Calculations on gaseous TiEt4 (name: tetraethyltitanium) with ωB97X-D3(BJ) yield a Ti-C distance (center to ligand) of 2.068 Å, a smallest C-Ti-C angle of 109 degrees and a largest C-Ti-C angle of 111 degrees. With PBE0-D3(BJ)/SMD//B3LYP-D4, we obtain for the aqueous cleavage of the Si-Si bond of SiF3-Si(SiH3)(GeH3)2 (a cluster model of SiGe) by F⁻ (3 further explicit waters, etchant at 1 mol/L, associative path) (remark: this method missed its lab check; in ωB97M-V/SMD it lies below a neighboring minimum, so is no barrier from that side) a Gibbs energy of the fourth transition state relative to the separated reactants (H transfer, 25 °C) of 3.8 kJ/mol. Calculations on the reaction O-H* + SiH3(NiPr2) → O-SiH3* + HNiPr2 (first ligand exchange) on hydroxylated ZnO (wurtzite) (0001), 5.6 bridging OH/nm^2 (1.08 nm² slab cell) with rev-vdW-DF2//r2SCAN+rVV10 (remark: r2SCAN+rVV10 missed its lab check on barriers; a barrierless path may exist; a higher saddle may lie on the way; other bonds change too; the path ends above the lowest product, and the step's own rise may be far lower; the polar slab has an unscreened field) yield an overall barrier (largest rise from any state to a later one, desorption included) of 1.05 eV. Calculations on the complex formed by antisite Zn on the Ga sublattice and a W atom occupying an In lattice site in InGaZnO4 (space group P2/m) (Ga and Zn ordered in rows, charge 0, spin 1, on the In site with 6 O at a mean 2.19 Å, about Cs symmetry, nucleus: O with 1 W at 2.03 Å, 1 Zn at 2.05 Å and 2 In at 2.19 to 2.24 Å, 2.03 Å from the atom with the most spin, mean of 2 alike) with r2SCAN on HSE06 geometries (remark: sensitive to the k-mesh) yield a quadrupole coupling eQVzz/h of ¹⁷O of 0.64 MHz and a net spin on the atom (in its Voronoi cell) of 0.048 electrons. Calculations on a bilayer of WSiGeN4 (N-Si-N-W-N-Ge-N from the bottom) on WSiGeN4 (N-Ge-N-W-N-Si-N from the bottom) sliding from AbBcBbA BcCaCcB to AbBcBbA CaAbAaC stacking (sites labeled bottom to top, uppercase for anions and lowercase for cations) with optB86b-vdW (remark: not checked against measurements) yield an energy of a shear domain wall (Frenkel-Kontorova model) of 1.601 eV/nm, an energy of a tensile domain wall (Frenkel-Kontorova model) of 2.687 eV/nm and a width of a tensile domain wall (Frenkel-Kontorova model) of 11.34 nm. With r2SCAN meta-GGA, we obtain for polar orthorhombic (Pca21) Hf0.5Zr0.5O2 with Ca on 6.25% of the cation sites and compensating vacancies on 3.12% of the O sites ((111) film at +2% biaxial strain, one quasi-random Hf15Zr15Ca2O62 cell, uniform polarization reversal with the polar and spacer layers swapping roles) (remark: the same calculation in r2SCAN+rVV10 missed its lab check; real films switch at far lower fields) an intrinsic coercive field from the path's steepest slope (forward) of 5.5 MV/cm and an intrinsic coercive field from the path's steepest slope (backward) of 3.1 MV/cm. Calculations on extra N atom at an interstitial site near the SiO2/Si3N4 interface (3.1 Å into amorphous Si3N4 from interface 1, bonded to 1 N + 2 Si at charge +1 and to 3 Si at charge -3) with TASK (remark: one site in one model; the same calculation in HSE06 missed its lab check) yield a transition level above valence band of amorphous Si3N4 (0/-1) of 1.05 eV and a transition level above valence band of amorphous Si3N4 (-1/-3) of 2.57 eV. Calculations on the intermediate in the aqueous cleavage of the Si-N bond of Si(NH2)(OH)2-NH2 (a cluster model of silicon nitride) by H3PO4 with H3O⁺ (3 further explicit waters, etchant at 1 mol/L, its parts already together, associative path; at this point: adduct) with ωB97M-V/SMD//B3LYP-D4 yield a Si-N Wiberg bond order (bond to the leaving group) of 0.47, an intrinsic atomic orbital charge on the central Si of 1.86 e and an intrinsic atomic orbital charge on the leaving N of -0.77 e. Calculations on Mg on In's site next to P on In's site in zinc-blende InP (space group F-43m) (charge +1, Cs symmetry, local vibrational mode: the 8th highest of 12 found about its light atoms, in a phonon gap) with r2SCAN meta-GGA (remark: its lab check passed, but had no case like this; further local modes may be missing) yield a harmonic wavenumber of 209 cm-1 and a harmonic wavenumber (²⁶Mg in place of ²⁴Mg at the defect's Mg) of 207 cm-1. Calculations on the second intermediate in the cleavage of the Ta–O bond of the Ta2O5 cluster model TaO(OH)2-OTaO(OH)2 by HF2⁻ in aqueous solution (4 further explicit waters, etchant at 1 mol/L, a path on which the metal first binds the new group; at this point: with the bond whole and a new group other than water on the metal) with ωB97M-V/SMD//B3LYP-D4 yield a Ta-O Wiberg bond order (bond to the leaving group) of 1.01, an intrinsic atomic orbital charge on the central Ta of 2.04 e and an intrinsic atomic orbital charge on the leaving O of -0.80 e. Calculations on a Ga atom (bonded to 5 O; 2.41 Å from the defect) at an O vacancy holding two H (charge 0; as two H on metals; the missing O was bonded to 2 Ga; nearest metals Ga at 1.7 Å, Ga at 1.9 Å, Ga at 2.6 Å, In at 3.4 Å and In at 3.5 Å) in amorphous In-Ga-O with In:Ga = 1:2 with r2SCAN meta-GGA (remark: not checked against measurements; a learned potential made the glass; includes a lasting rearrangement of the glass; with the core hole its sign may differ) yield an initial-state Ga 1s binding-energy shift (relative to its element's mean in the defect-free film) of -0.01 eV and an initial-state Ga 1s binding-energy shift (relative to the same atom without the defect) of 0.08 eV. Calculations on the reaction (CH3)3CNH2* → CH3C(CH2)(CH3)NH2* + H* on Rh(111) precovered with 6.0 Cl per nm² (1.01 nm² cell) with harmonic transition-state theory on r2SCAN+rVV10//rev-vdW-DF2 (remark: the same calculation in rev-vdW-DF2 missed its lab check on clean surfaces' barriers; the barrier may be too high, as the path starts above the reactants' lowest state; any barrier to entering the layer is left out; the slab's lower magnetic state isn't used; may be too fast, as any rise to the separated fragments isn't counted) yield a log10 of the reaction probability per collision from the gas (300 °C, if the layer doesn't block it) of -0.1.